Simulation summary

Calculations on monoclinic BiVO$_3$F (space group P2$_1$/c) with r2SCAN+U yield an average Bader volume of Bi of 19.2 Å³, an average Bader volume of V of 7.2 Å³, an average Bader volume of O of 14.6 Å³ and an average Bader volume of F of 12.7 Å³.